surface obtained from bare monoclinic HfO₂(1̄11) by removing 10.7 O per nm² and filling the vacated sites with S, 1.31 nm² cell by r2SCAN+rVV10 (remark: a rebuilt layer, which a real surface needn't reach; from a provisional projection) → average S–Hf ICOHP of added S bonded to 3 Hf -3.96 eV, mean S-Hf bond order (ICOBI) for added S bonded to 3 Hf 0.68